DFT results

O vacancy occupied by two H atoms in amorphous InGaZnO$_4$ with a cooling rate of 3 K ps⁻¹, site mean by HSE06 + transition-state theory with r²SCAN prefactors (remark: a learned potential made the glass; not checked against measurements; only 4 of 8 sites gave a value; in r2SCAN it would probably ionise first at some sites) → log10 of the lowest-barrier hop's rate per second (charge 0, from two H on metals to one H on metal and a hydroxyl, at 100 °C) -3.3, log10 of the lowest-barrier hop's rate per second (charge 0, from two H on metals to one H on metal and a hydroxyl, at 250 °C) 1.4, log10 of the lowest-barrier hop's rate per second (charge 0, from two H on metals to one H on metal and a hydroxyl, at 400 °C) 4.0
oxygen interstitial (O_i) in a-In-Ga-Zn-O with In:Ga:Zn = 3:1:2, site mean by HISS + transition-state theory with r²SCAN prefactors (remark: a learned potential made the glass; not checked against measurements; it may sooner change its charge at some sites; a lower hop is often missed; leaves out hops that are too fast for the theory, which lowers the mean) → log10 of the lowest-barrier hop's rate per second (charge -2, the spare oxide ion moves on, at 100 °C) 2.8, log10 of the lowest-barrier hop's rate per second (charge -2, the spare oxide ion moves on, at 250 °C) 5.7, log10 of the lowest-barrier hop's rate per second (charge -2, the spare oxide ion moves on, at 400 °C) 7.3
fluorine substituting for oxygen in amorphous indium gallium zinc oxide (In:Ga:Zn = 1:1:2), site mean by HSE06 + transition-state theory with r²SCAN prefactors (remark: a learned potential made the glass; not checked against measurements; a lower hop is often missed; one hop doesn't show how mobile it is) → log10 of the lowest-barrier hop's rate per second (charge +1, F moves to another place, at 100 °C) -9.0, log10 of the lowest-barrier hop's rate per second (charge +1, F moves to another place, at 250 °C) -2.6, log10 of the lowest-barrier hop's rate per second (charge +1, F moves to another place, at 400 °C) 0.9
hydrogen interstitial (H_i) in a-In-Ga-Zn-O with In:Ga:Zn = 2:1:3, site mean by HSE06 + transition-state theory with r²SCAN prefactors (remark: a learned potential made the glass; not checked against measurements; leaves out hops that are too fast for the theory, which lowers the mean) → log10 of the lowest-barrier hop's rate per second (charge +1, the proton moves to another O, at 250 °C) 8.2, log10 of the lowest-barrier hop's rate per second (charge +1, the proton moves to another O, at 400 °C) 9.3